Simulation summary

With r2SCAN+rVV10, we obtain for an M-phase (P21/c) HfO2 (011) film with 8 layers of metal ions and vacuum on both sides (clean slab with optimized in-plane lattice vectors, areas as cleaved) (remark: not checked against measurements) an average Bader charge on the cations of cation plane 1, counting inwards from the surface (mean of the two sides) of 2.58 e, an average Bader charge on the cations of cation plane 2, counting inwards from the surface (mean of the two sides) of 2.64 e, an average Bader charge on the cations of cation plane 3, counting inwards from the surface (mean of the two sides) of 2.65 e and an average Bader charge on the cations of cation plane 4, counting inwards from the surface (mean of the two sides) of 2.65 e.
Calculations on a freestanding ZrO2 membrane with (100) faces and 8 cation layers, derived from the polar oIII polymorph (Pca2_1) (polar axis along c, in-plane lattice parameters relaxed, areas refer to the as-cut cell, clean surfaces) with r2SCAN+rVV10 (remark: not checked against measurements; the film left that phase as it relaxed, and what it became depends on the search) yield an average Bader charge on the cations of cation plane 1, counting inwards from the surface (mean of the two sides) of 2.62 e, an average Bader charge on the cations of cation plane 2, counting inwards from the surface (mean of the two sides) of 2.66 e, an average Bader charge on the cations of cation plane 3, counting inwards from the surface (mean of the two sides) of 2.67 e and an average Bader charge on the cations of cation plane 4, counting inwards from the surface (mean of the two sides) of 2.67 e.
With r2SCAN+rVV10, we obtain for a free-standing (112) slab of tetragonal (P42/nmc) Hf0.5Zr0.5O2 with 8 cation layers (cations ordered in alternating Hf and Zr planes, 1 H2O added to each face of the 37 Å² surface cell, Miller indices for a 3.6 × 3.6 × 5.2 Å cell) (remark: not checked against measurements; it may have no barrier to the lower form; sensitive to the arrangement of H; only metastable) a mean cation Bader charge QB in cation layer 1 from the higher-vacuum-level side of 2.64 e, a mean cation Bader charge QB in cation layer 2 from the higher-vacuum-level side of 2.65 e, a mean cation Bader charge QB in cation layer 3 from the higher-vacuum-level side of 2.69 e, a mean cation Bader charge QB in cation layer 4 from the higher-vacuum-level side of 2.67 e, a mean cation Bader charge QB in cation layer 5 from the higher-vacuum-level side of 2.68 e and a mean cation Bader charge QB in cation layer 6 from the higher-vacuum-level side of 2.69 e.